Simulation summary

rock-salt hafnium nitride (#225) by HSE06 -> polycrystalline transverse sound velocity 3.528 km s⁻¹, Debye temperature (elastic) 515.8 K; vs measured: Debye temperature 291 K (NaCl type, 298 K, diffraction, X-ray Debye-Waller factors)
cubic MoTa2Ti (#221) by PET-MAD-S 1.6 (machine-learned potential) -> polycrystalline transverse sound velocity 2.072 km s⁻¹, Debye temperature (elastic) 267.9 K